Computed values

Ru (ruthenium), film with its surfaces parallel to the (10$\bar{1}$0) planes, ca. 7 Å thick, outermost ruthenium exchanged for platinum
functional: PW91
remark: doubtful
density of states within about 0.2 eV of the Fermi level: 1.196 states/eV per atom

zincblende cadmium selenide (F$\bar{4}$3m), (1 1 0) slab, 12.9 Å thick film
functional: RPBE
ionization potential: 5.55 eV
experiment: CdSe (phase not stated): ionisation energy 6.62 eV (single crystal, (110) face, 1x1 surface)